Calculated properties

Calculations on a vanadium dopant on an aluminum site (next to 6 Al and 6 Co) in hexagonal Al5 Co2 (No. 194) (substitution level 1/20) with r2SCAN+rVV10 yield a density of states within about 0.4 eV of the Fermi level of 0.313 states/eV per atom.
Calculations on tetragonal ordered Ag3In0.5Al0.5 (No. 123) with r2SCAN+rVV10+SOC yield a density of states within about 0.4 eV of the Fermi level of 0.294 states/eV per atom.